Calculated properties

Compound & Space group & Case & Theory & Remark & Result \\
\hline
quartz (silica) & P3$_{2}$21, trigonal & ($\mathrm{As_{Si}}$ + $\mathrm{V_{O}}$) complex, spin-polarized, total moment 0 μB at charge state +1 and 1 μB at charge state 0, not the lowest-energy structure but a metastable one at charge state +1 & DD-r2SCAN & one vibration describes it poorly; such values missed their lab check & mean number of phonons emitted (Huang–Rhys factor) on relaxing in charge state +1 from the charge 0 geometry 91; ħΩ (charge +1, +1/0 configuration coordinate) 19 meV; mean number of phonons emitted (Huang–Rhys factor) on relaxing in charge state 0 from the charge +1 geometry 100; ħΩ (charge 0, +1/0 configuration coordinate) 20 meV; emission FWHM at 0 K for electron capture in charge state +1 0.60 eV; full width at half maximum of the emission band at 0 K for hole capture at charge 0 0.59 eV \\
interstitial carbon near the interfaces of SiO$_{2}$ on the polar basal faces of 4H-SiC & - & 6.1 Å into the 4H-SiC from interface 2, the C face, (000-1), of 4H-SiC against SiO2, bonded to 1 C + 2 Si at charge +2, bonded to 4 Si at charge -2, Fermi level at the VBM of 4H-SiC, against graphite & DFT (r2SCAN) & one site in one model; the defect moves or rebonds away from this site; not checked against measurements & E^f (q = -2) 10.82 eV \\